Calculated properties

At the r2SCAN+rVV10 level, HfSe₂S (P2₁/m) shows a cell volume per atom of 22.3 Å³/atom.